First-principles data

crystal  symmetry  functional  remark  result
KMn$_{2}$H$_{6}$  Fm$\bar{3}$m  DFT-r2SCAN  -  cell volume per atom 11.6 Å³ per atom
KNa2CdBiO  Cmcm  r2SCAN+rVV10  -  bulk modulus B 27 GPa
Fe$_{4}$Os  I4/mmm  DFT-r2SCAN  -  heat of formation 0.03 eV/atom
Cu3SnO5  P63/mmc  r2SCAN+rVV10  the magnetic order is undecided  magnetic moment 0.14 Bohr magnetons per atom